SrCaNi4F12 (space group C2/m) | HSE | mean atomic volume: 13 A^3/atom
Na2PbI4 (space group Imma), Imma order with 62% unlike pairs | PET-OMat-S (machine-learned potential) | ΔH_f: -1.1 eV atom⁻¹
Ti2FePd9 (space group P4/mmm) | PBEsol+DMFT | largest local d moment surviving at long times in the paramagnet: 3.042 μ_B | max. instantaneous d moment: 3.141 μ_B
TiCo2PdSi5 (space group P3m1) | PET-OMat-S (machine-learned potential) | isotropic shear modulus μ (Hill approximation): 46.21 GPa | Young's modulus (Voigt–Reuss–Hill average): 125.7 GPa | elastic tensor component C11: 210.5 GPa | elastic tensor component C12: 119.2 GPa | elastic tensor component C13: 126.2 GPa | elastic tensor component C33: 189.5 GPa
Fe7SnAl4 (space group P-3m1) | MACE-MPA-0 (machine-learned potential) | isotropic shear modulus μ (Hill approximation): 69.94 GPa | Young's modulus (Voigt–Reuss–Hill average): 181.7 GPa | elastic tensor component C11: 273.8 GPa | elastic tensor component C12: 102.2 GPa | elastic tensor component C13: 83.93 GPa | elastic tensor component C33: 270.4 GPa
SnSeO5 (space group C2/c), under 3 GPa pressure | GGA-PBEsol | mean atomic volume: 14 A^3/atom
Ca3Nb2O8 (space group R-3m) | GGA-PBEsol | mean atomic volume: 14 A^3/atom
Nb12AlSi5C6 (space group P-62m) | GGA-PBEsol | mean atomic volume: 14 A^3/atom
Mn2FeNi2CoAl2 (space group P-4m2) | PBEsol+SOC | net magnetic moment μ: 1.1 μB per atom
Cd2ZnSe2Te (space group P3m1) | MACE-MPA-0 (machine-learned potential) | isotropic shear modulus μ (Hill approximation): 16.17 GPa | Young's modulus (Voigt–Reuss–Hill average): 43.01 GPa | elastic tensor component C11: 68.09 GPa | elastic tensor component C12: 30.94 GPa | elastic tensor component C13: 26.49 GPa | elastic tensor component C33: 75.96 GPa
MnS6F2 (space group C2/m), -3.6% isotropic strain within the (010) plane | r2SCAN+rVV10 | net magnetic moment μ: 0.6 μB per atom
Rb2Cu2STe (space group Amm2) | vdW-DF2 | hole effective mass m_h* harmonically averaged over directions: 1.056 m_e
CsSrBiBr6 (space group P-31c), on the lattice of CsCaBiBr6 | HSE | mean nearest-neighbour distance: 2.962 angstrom | avg. NN distance at the Sr site (6 neighbors): 3.025 angstrom
Pt4Te3Se5 (space group Pm) | r²SCAN | cell parameter a: 5.274 angstrom | lattice constant b: 3.882 angstrom | lattice constant c: 13.23 angstrom | crystallographic density D_x: 9.556 g/cc | mean nearest-neighbour distance: 2.577 angstrom | lattice angle β of the conventional cell: 91.28 degrees
HfZrAsP (space group P-6m2) | PET-MAD-S 1.6 (machine-learned potential) | isotropic shear modulus μ (Hill approximation): 78.17 GPa | Young's modulus (Voigt–Reuss–Hill average): 194.7 GPa | elastic tensor component C11: 201.3 GPa | elastic tensor component C12: 76.13 GPa | elastic tensor component C13: 96.96 GPa | elastic tensor component C33: 206.1 GPa
WRu3IrSi5 (space group P4mm) | r²SCAN | crystallographic density D_x: 10.59 g/cc | mean nearest-neighbour distance: 2.520 angstrom | cell parameter a: 2.944 angstrom | lattice constant c: 14.82 angstrom | avg. NN distance at the Ir site (14 neighbors): 2.738 angstrom
SrGa2AsPO7 (space group R3) | HSE | crystallographic density D_x: 3.842 g/cc | mean nearest-neighbour distance: 1.788 angstrom | cell parameter a: 5.200 angstrom | lattice constant c: 24.64 angstrom | avg. NN distance at the Sr site (6 neighbors): 2.619 angstrom
NbRuMo4 (space group Cmmm) | HSE | lowest zone-center optical phonon frequency (negative if imaginary): 130.8 cm-1
ScSeO (space group P-1) | r²SCAN (remark: doubtful: the k-mesh, or the interpolation on it, may be too coarse) | bulk elastic modulus: 37 GPa
C24H28N2O4 (space group C2/c) | rVV10 | m_e*: 1.79 m_e
PbCdSe2 (space group Pmmn), on the lattice of PbZnSe2 | DFT-LDA | calculated band gap E_g: 0.0 eV
Mn3AlB4 (space group Pmmm), -2% biaxial strain in the (001) plane | r2SCAN+rVV10 (remark: doubtful) | mean atomic volume: 9 A^3/atom
AuGaTe2 (space group I-42d) | TM | mean atomic volume: 29 A^3/atom
Hf8NiCo3 (space group P4/mmm), +2.25% isotropic strain within the (001) plane | GGA-PBEsol | DOS within ~0.4 eV of E_F: 1.039 states/eV per atom | spin polarization P close to the Fermi level: -9.48 % | maximum atom-resolved spin moment: 0.544 μ_B | E(ε) − E(0): 11.67 meV atom⁻¹ | half-trace of the in-plane stress tensor (compression negative): 4.923 GPa